First-principles data

Within r²SCAN, NiRu4Ir intermetallic (space group Amm2) is found to have a magnitude of the Ir quadrupole coupling constant of 28.1 MHz and a position of the highest-frequency peak in the iridium NQR spectrum of 14.1 MHz.
Within r²SCAN, Nb3Cr2Ru (space group P4/mmm) is found to have a mean spins by Hirshfeld partitioning (Cr) of 0.76 μB.
cubic BN(100) on top of MgSe(100) was studied in r2SCAN+rVV10, where its shortest nearest-neighbour distance across the interface equals 2.09 Å.
Within r2SCAN + SOC, zircon-type GdVO4 is found to have an orbital contribution to the Gd magnetic moment with spins oriented along the c axis of 0.014 μ_B and an orbital moment μL of Gd for spins parallel to the a axis of 0.014 μ_B.
La7P5S (space group Cmcm) was studied in r2SCAN+rVV10, where its electric field gradient (EFG) Vzz at sulfur nuclei equals 1.47 ×10²¹ V/m², its asymmetry parameter of the electric field gradient at S equals 0.68, its magnitude of the S quadrupole coupling constant equals 2.46 MHz and its position of the highest-frequency peak in the sulfur NQR spectrum equals 1.32 MHz.
Within r2SCAN + SOC, the calcium manganese platinum oxide Ca2MnPtO6 (space group C2/m) is found to have a m_orb(Mn) for M ∥ [−0.18 1 0.67] of 0.014 μ_B and a m_orb(Mn) for M ∥ [0.15 1 −0.91] of 0.014 μ_B.
Be2GeSiN4 (space group I-4) was studied in r²SCAN (remark: signs depend on the cell's orientation), where its Pockels tensor component r51 (electronic part) equals 0.06 pm/V, its Pockels tensor component r63 (electronic part) equals 0.55 pm/V, its Pockels tensor component r13 (electronic part) equals 0.06 pm/V and its Pockels tensor component r41 (electronic part) equals 0.54 pm/V.
ordered LaGe0.5Si0.5 (space group C2/m) was studied in r²SCAN, where its minimum germanium–silicon bond distance d_min equals 2.54 Å, its minimum lanthanum–silicon bond distance d_min equals 3.14 Å and its minimum lanthanum–germanium bond distance d_min equals 3.16 Å.
Ni6PdPt12 intermetallic (space group R-3) was studied in r²SCAN, where its asymmetry parameter of the electric field gradient at Ni equals 0.47.
Within r2SCAN + SOC, the silver manganese telluride AgMnTe3 (space group R-3) is found to have a magnetocrystalline anisotropy constant of -0.13 MJ/m³ and a MCA energy of -0.11 meV per magnetic atom.
Si-site Cd (Cd_{Si}) in amorphous HfSiO4 (avg. over sites) was studied in HSE (remark: this method missed its lab check; a learned potential made the glass; only 2 of 6 sites gave a value), where its Et − EV, vertical transition -1 → 0 equals 0.18 eV and its -1 → 0 charge transition level below the conduction band bottom, atoms fixed in the relaxed structure of charge state -1 equals 5.71 eV.
Within r2SCAN+rVV10 with HSE06 band edges, a NbSe3(001)/LuNbO4(010) Schottky contact (remark: this method failed a lab check: a barrier's change between two metals on one substrate) is found to have an n-type SBH of 2.00 eV and a p-type SBH of 3.19 eV.
LaAu2Ga2 intermetallic (space group I4/mmm) was studied in r²SCAN, where its magnitude of the Au quadrupole coupling constant equals 52.0 MHz and its position of the highest-frequency peak in the gold NQR spectrum equals 26.0 MHz.
Cd(0001) on RhSi(110) (FeSi structure) was studied in r2SCAN+rVV10, where its metal–substrate work of adhesion Wa (not exceeding 2σ_metal) equals 1.02 J m-2.
the iron rhodium sulfide FeRhS4 (space group P2_1/c) was studied in r²SCAN, where its Curie point Tc equals 161 K, its mean-field transition temperature TMF equals 173 K, its Curie–Weiss temperature equals 173 K and its magnon bandwidth W equals 117 meV.
Within r²SCAN, the bismuth iridium oxide BiIrO4 (space group C2/c) is found to have an rms displacement u_rms of Bi along [100] at T = 298 K of 0.086 Å, a root-mean-square displacement of bismuth atoms along b at 298 K of 0.069 Å, a r.m.s. amplitude of thermal vibration of Bi along the c-axis at T = 298 K of 0.080 Å, an rms displacement u_rms of Ir along [100] at T = 298 K of 0.053 Å, a root-mean-square displacement of iridium atoms along b at 298 K of 0.054 Å and a r.m.s. amplitude of thermal vibration of Ir along the c-axis at T = 298 K of 0.051 Å.